Computed values

[RPBE] O vacancy near the SiO₂/Al₀.₂₅Ga₀.₇₅N interface, polar faces of Al₀.₂₅Ga₀.₇₅N, 1.1 Å into the amorphous SiO2 from interface 2, the N face, (000-1), of Al0.25Ga0.75N against SiO2, total charge 0, reaction: Si-Si + a free H atom → Si• + H-Si, or a bridge of H (remark: one path at one site in one model; not checked against measurements): energy of the initial state relative to the neutral site alone and a free H atom = 0.27 eV, energy of the transition state relative to the neutral site alone and a free H atom = 0.45 eV, energy of the final state relative to the neutral site alone and a free H atom = -0.93 eV